## Si₂Ge≡Ge• centre near the SiO2/relaxed Si0.25Ge0.75(001) interface, 1.4 Å into the Si0.25Ge0.75 from interface 1, total charge +1, reaction: Ge-H → bare Ge + H in a nearby bond
HISS results
remark: one path at one site in one model; the same calculation in HSE06 missed its lab check
transition-state total energy relative to the neutral passivated site plus a hole at the Si0.25Ge0.75 valence-band edge: 2.33 eV
ΔE_FS vs. neutral passivated site and a hole at the Si0.25Ge0.75 valence band maximum: 1.62 eV